Computed values

Task: estimate the HSE06 on r2SCAN+rVV10 geometries result for a vacuum-separated Hf₀.₅Zr₀.₅O₂ (010) slab containing 6 cation planes and constructed from the non-centrosymmetric orthorhombic structure (space group Pca2_1) (polar axis c, Hf and Zr in alternate planes, with 2 × (O added as a peroxide) on each face per 27 Å² cell) (remark: not checked against measurements).
Answer: absolute vacuum-level difference between the two surfaces 1.30 eV

Task: estimate the LDA on r2SCAN+rVV10 geometries result for the free-standing (110) film of zinc blende GaN (F-43m) that is 10 cation layers thick (indexed on a 4.5 × 4.5 × 4.5 Å cell, 2×2 cell, with 3 HF taken up on each face per 57 Å² cell) (remark: not checked against measurements; sensitive to the arrangement of H).
Answer: absolute vacuum-level difference between the two surfaces 0.01 eV

Task: estimate the LDA on r2SCAN+rVV10 geometries result for a free-standing HfO₂ slab (parent phase: tetragonal P42/nmc, orientation: (112), cation layers: 8) (indexed on a 3.6 × 3.6 × 5.2 Å cell, with 3 HCl taken up on each face per 36 Å² cell) (remark: not checked against measurements; it may have no barrier to the lower form; sensitive to the arrangement of H; only metastable).
Answer: absolute vacuum-level difference between the two surfaces 0.16 eV

Q: What does HSE06 on r2SCAN+rVV10 geometries give for a free-standing (100)-cut slab of CaF₂-type CeO₂ (Fm-3m) containing 6 cation planes (with 1 × (O replaced by NH) on each face per 29 Å² cell) (remark: not checked against measurements; sensitive to the arrangement of H)?
A: The absolute vacuum-level difference between the two surfaces is 0.00 eV and the ionisation potential shift relative to the clean slab (measured from the bulk valence band maximum, averaged over the two faces) is -0.66 eV.